At the PBEsol+DMFT level, tin substituting for vanadium (Sn_V) in Zr2VFe3 (P63/mmc, #194) (1 in 6) shows a highest long-lived on-site d-electron moment in the paramagnetic (PM) phase of 0.627 Bohr magnetons and a largest unscreened (instantaneous) d-shell local moment of 1.900 Bohr magnetons.
At the PBEsol+DMFT level, a (110)-oriented film of VFeGa (about 10 Å thick) shows a highest long-lived on-site d-electron moment in the paramagnetic (PM) phase of 0.541 Bohr magnetons, a largest unscreened (instantaneous) d-shell local moment of 1.938 Bohr magnetons and a QP mass enhancement of 1.561.
At the PBEsol+DMFT level, N substituting for C (next to 5 Ti and 1 V) in Ti2VC3 (I4/mmm) (6.67% N) shows a highest long-lived on-site d-electron moment in the paramagnetic (PM) phase of 0.186 Bohr magnetons and a largest unscreened (instantaneous) d-shell local moment of 1.732 Bohr magnetons.
According to PBEsol+DMFT, Fe2Ge(001) surface (I4/mmm, #139) (11.6 Å film) has a highest long-lived on-site d-electron moment in the paramagnetic (PM) phase of 1.954 Bohr magnetons and a largest unscreened (instantaneous) d-shell local moment of 2.397 Bohr magnetons.
According to PBEsol+DMFT, Ir2Co8NiPt (C2, #5) has a highest long-lived on-site d-electron moment in the paramagnetic (PM) phase of 0.835 Bohr magnetons, a largest unscreened (instantaneous) d-shell local moment of 1.648 Bohr magnetons and a QP mass enhancement of 2.033.
At the PBEsol+DMFT level, a neutral Se vacancy (3-fold site) in CaCr2Se4 (P2/m) (28-atom cell) shows a highest long-lived on-site d-electron moment in the paramagnetic (PM) phase of 3.951 Bohr magnetons and a largest unscreened (instantaneous) d-shell local moment of 4.058 Bohr magnetons.
At the PBEsol+DMFT level, silicon substituting for aluminum (Si_Al) in MnAl2 (Fddd, #70) (25% Si) (remark: doubtful: the cells may differ in a second way, such as a distortion that only some of them made, so their differences needn't come from the stated change) shows a highest long-lived on-site d-electron moment in the paramagnetic (PM) phase of 1.324 Bohr magnetons and a largest unscreened (instantaneous) d-shell local moment of 2.308 Bohr magnetons.
According to PBEsol+DMFT, the neutral gold vacancy (V_Au) (10-fold site) in Mn2Au3 (Fmmm, #69) (30-atom cell) has a highest long-lived on-site d-electron moment in the paramagnetic (PM) phase of 3.873 Bohr magnetons and a largest unscreened (instantaneous) d-shell local moment of 3.959 Bohr magnetons.
According to PBEsol+DMFT, FeCu2Al4 (Fmmm, #69) has a highest long-lived on-site d-electron moment in the paramagnetic (PM) phase of 0.466 Bohr magnetons, a largest unscreened (instantaneous) d-shell local moment of 1.652 Bohr magnetons and a QP mass enhancement of 1.379.
According to PBEsol+DMFT, sulfur substituting for tellurium (S_Te) (next to 3 Cr and 1 Mn) in Cr3Mn3Te8 (R-3m, #166) (1 in 16) has a highest long-lived on-site d-electron moment in the paramagnetic (PM) phase of 4.284 Bohr magnetons and a largest unscreened (instantaneous) d-shell local moment of 4.342 Bohr magnetons.
At the PBEsol+DMFT level, ζ-V2O5 (C2/m, #12) shows a highest long-lived on-site d-electron moment in the paramagnetic (PM) phase of 0.062 Bohr magnetons and a largest unscreened (instantaneous) d-shell local moment of 1.465 Bohr magnetons.
According to PBEsol+DMFT, Ta2CrC3 (P-3m1, #164) has a highest long-lived on-site d-electron moment in the paramagnetic (PM) phase of 1.559 Bohr magnetons and a largest unscreened (instantaneous) d-shell local moment of 2.365 Bohr magnetons.
At the PBEsol+DMFT level, a (100)-oriented film of FeIr2Rh (about 8 Å thick ({110} on the underlying tetragonal axes)) shows a highest long-lived on-site d-electron moment in the paramagnetic (PM) phase of 2.597 Bohr magnetons and a largest unscreened (instantaneous) d-shell local moment of 2.823 Bohr magnetons.
According to PBEsol+DMFT, Mn3Ir(111) surface (Pm-3m, #221) (6.2 Å film) (remark: doubtful: the result may owe much to the strain of another method's geometry) has a highest long-lived on-site d-electron moment in the paramagnetic (PM) phase of 2.444 Bohr magnetons and a largest unscreened (instantaneous) d-shell local moment of 3.010 Bohr magnetons.
According to PBEsol+DMFT, a (010)-oriented film of MnFe6Al5 (about 12 Å thick ({110} on the underlying cubic axes), with Mg for the outermost Al) has a highest long-lived on-site d-electron moment in the paramagnetic (PM) phase of 1.606 Bohr magnetons, a largest unscreened (instantaneous) d-shell local moment of 2.443 Bohr magnetons and a QP mass enhancement of 3.011.
According to PBEsol+DMFT, the (100) surface of Ta2WMo8 (C2/m) (15.5 Å film) has a highest long-lived on-site d-electron moment in the paramagnetic (PM) phase of 0.149 Bohr magnetons, a largest unscreened (instantaneous) d-shell local moment of 1.798 Bohr magnetons and a QP mass enhancement of 1.077.